DFT results

hybrid DFT (HSE06) predicts that Rh_Cu in chalcopyrite CuInS2 (1-in-8 replacement) has a net spin moment of the cell of 2 μB and a largest spin moment on one atom of 1.315 μB.
vdW-DF2 gives Li_i^{0} in H2MnAsO5 (C2/c, No. 15) (36-atom host supercell) (remark: not the ground state) a net spin moment of the cell of 17 μB and a largest spin moment on one atom of 3.995 μB.
DFT (LDA) predicts that C_O (site 1 of 4) in LaTaO4 (Cmc21, No. 36) (C doping level: 12.5%) has a net spin moment of the cell of 2 μB and a largest spin moment on one atom of 0.468 μB.
DFT (LDA) predicts that Pb_Sc in delafossite ScCuO2 (R-3m, No. 166) (1-in-13 replacement) (remark: doubtful: the moment doesn't fit the electron count, so bands are partly filled on this k-mesh) has a net spin moment of the cell of 0.849 μB and a largest spin moment on one atom of 0.134 μB.
r2SCAN+rVV10 gives V_H^{0} in K2H6SnO6 (R-3, No. 148) (60-atom host supercell) a net spin moment of the cell of 1 μB and a largest spin moment on one atom of 0.719 μB.
TASK predicts that Cl_C in AgBC4N4 (P-43m, No. 215) (Cl doping level: 6.25%) has a net spin moment of the cell of 1 μB and a largest spin moment on one atom of 1.141 μB.
DD-RSH-CAM gives a neutral In vacancy (site 6 of 7) in In7GaTe2Se6 (P3m1) (48-atom cell) (remark: doubtful) a net spin moment of the cell of 0.500 μB and a largest spin moment on one atom of 0.038 μB.
DFT (r2SCAN) gives Bi_Se (site 6 of 7) in W3MoSSe7 (Pm, No. 6) (1-in-14 replacement) (remark: doubtful: the moment doesn't fit the electron count, so bands are partly filled on this k-mesh) a net spin moment of the cell of 0.880 μB and a largest spin moment on one atom of 0.137 μB.
HSE06+D3(BJ) predicts that Bi substituting for Te in InGa3TeSe3 (P3m1) (1 in 4) (remark: doubtful) has a net spin moment of the cell of 0.000 μB and a largest spin moment on one atom of 0.000 μB.
DFT-PBEsol gives a neutral Ge vacancy (site 4 of 5) in SnGe5 (P63mc) (48-atom cell) (remark: doubtful) a net spin moment of the cell of 0.382 μB and a largest spin moment on one atom of 0.025 μB.
DFT (r2SCAN) predicts that Se substituting for Cl in CsMgTlCl6 (P312) (1 in 18) has a net spin moment of the cell of 1 μB and a largest spin moment on one atom of 0.680 μB.
GAM predicts that Rh substituting for Ga in zinc-blende GaN (F-43m) (1 in 16) has a net spin moment of the cell of 2 μB and a largest spin moment on one atom of 1.195 μB.
BEEF-vdW predicts that V_Cd^{0} in MgCdZn2O4 (Cmmm, No. 65) (32-atom host supercell) has a net spin moment of the cell of 1.92 μB and a largest spin moment on one atom of 0.135 μB.
r2SCAN+D4 gives P_C in KC (I41/acd, No. 142) (1-in-16 replacement) a net spin moment of the cell of 1 μB and a largest spin moment on one atom of 0.240 μB.
SCAN+rVV10 predicts that Zr substituting for V in HfV2O7 (Pa-3) (1 in 8) has a net spin moment of the cell of 1 μB and a largest spin moment on one atom of 0.113 μB.
BEEF-vdW gives Ni_Al in pseudobrookite-type Al2TiO5 (1-in-12 replacement) a net spin moment of the cell of 0.999 μB and a largest spin moment on one atom of 0.760 μB.